Calculated properties

Compound & Space group & Method & Mean atomic volume [Å^3/atom] \\
\hline
monoclinic Hf$_3$TeSe$_2$H$_3$I$_3$ & Cm, #8 & rVV10 & 22 \\